Computed values

melt-quenched amorphous InGaZnO4 (quench rate 3 K/ps), In atom (bonded to 5 O at 2.07 to 2.35 Å), pristine structure from quench run 5
functional: DFT (r2SCAN)
remark: such values missed their lab check, which had only other elements; a learned potential made the glass
C_Q(¹¹⁵In): 185 MHz
quadrupolar asymmetry: 0.23